Computed values

When interstitial Mo in rhombohedral Bi2Te3 in R-3m is calculated with r²SCAN+rVV10, the Bader charge of the Mo atom (defect charge +3) is 0.91 e.